At the r2SCAN with spin–orbit coupling level, C$_{32}$H$_{40}$Cl$_{4}$N$_{2}$Pd [P-1, No. 2] shows a valence-band spin splitting of 0.00 meV, a valence-band spin-splitting strength α$_{v}$ of 0.00 eV Å, a conduction band spin-splitting energy of 0.00 meV and a spin-splitting parameter α of the conduction band of 0.00 eV Å.